DFT results

r2SCAN run on HfAu2 (I4/mmm, tetragonal) finished: average DOS within approximately ±0.2 eV of the Fermi level = 0.488 states/eV per atom, average electron speed at the Fermi level = 3.248 10⁵ m/s, free-carrier plasma energy averaged over all directions = 3.175 eV, ab-plane unscreened plasma frequency = 3.332 eV, unscreened plasma frequency along c = 2.836 eV, (ρλ)_avg over directions = 20.43 10⁻¹⁶ Ω m²
r2SCAN run on PtPdCo2Ni2 (Imm2, orthorhombic) finished: calculated energy gap = 0.00 eV